Calculated properties

ordered ZrNbFe2As1.5P0.5 (#6) was studied in HSE03, where its density of states within about 0.4 eV of the Fermi energy equals 0.486 states/eV per atom.
Within PET-MAD-S 1.6 (machine-learned potential), P substituting for Se (site 1 of 7) in TaMo3Se7Te (P1) (1 in 14) (remark: doubtful: it includes the strain energy of another functional's geometry) is found to have a substitution energy E_sub of 0.93 eV.